Within HSE06, the Ag_Si defect in c-Si (charge 0, spin 1/2, about Cs symmetry, nucleus: Si with 3 Si at 2.32 to 2.35 Å and 1 Ag at 2.48 Å, 3.97 Å from the atom with the most spin) (remark: not the lowest state that a search found; not HSE06's ground state; may be spin-contaminated; sensitive to the k-mesh; rough, as it's sensitive to the k-mesh; the isotropic part lacks core polarization) is found to have a smallest-magnitude principal value of the ²⁹Si hyperfine tensor of 103 MHz, a median-magnitude eigenvalue of A(²⁹Si) of 104 MHz and a largest-magnitude principal value of the ²⁹Si hyperfine tensor of 221 MHz.